Computed values

KCrTe (P4/nmm) was studied in r2SCANh, where its band gap calculated with the r2SCANh hybrid functional equals 1.10 eV and its Eg,dir − Eg (r2SCANh) equals 0.00 eV.
Within r2SCANh, CsCrSnSe4 (Pm) is found to have a band gap calculated with the r2SCANh hybrid functional of 1.23 eV and an Eg,dir − Eg (r2SCANh) of 0.42 eV.
Within r2SCANh, TlCrGeS4 (P2/m, No. 10) is found to have a band gap calculated with the r2SCANh hybrid functional of 1.17 eV and an Eg,dir − Eg (r2SCANh) of 0.45 eV.
Within r2SCANh, IrPS (Pmn21, No. 31) is found to have a band gap calculated with the r2SCANh hybrid functional of 1.94 eV.
CuFeSe2 (I-42d) was studied in r2SCANh, where its band gap calculated with the r2SCANh hybrid functional equals 1.23 eV and its Eg,dir − Eg (r2SCANh) equals 0.11 eV.
Within r2SCANh, Li4FeSb2 (P4222, No. 93) is found to have a band gap calculated with the r2SCANh hybrid functional of 0.99 eV and an Eg,dir − Eg (r2SCANh) of 0.00 eV.
Within r2SCANh, silver chromium disulfide (R3m, No. 160) is found to have a band gap calculated with the r2SCANh hybrid functional of 2.04 eV and an Eg,dir − Eg (r2SCANh) of 0.45 eV.
Within r2SCANh, NaFeSe2 (C2/c, No. 15) is found to have a band gap calculated with the r2SCANh hybrid functional of 2.00 eV and an Eg,dir − Eg (r2SCANh) of 0.16 eV.
CuFeS2 (I-42d) was studied in r2SCANh, where its band gap calculated with the r2SCANh hybrid functional equals 1.31 eV and its Eg,dir − Eg (r2SCANh) equals 0.17 eV. Experimentally, it has a band gap of 0.53 eV (chalcopyrite, 298 K).
copper chromium diselenide (R3m, No. 160) was studied in r2SCANh, where its band gap calculated with the r2SCANh hybrid functional equals 0.90 eV and its Eg,dir − Eg (r2SCANh) equals 0.64 eV.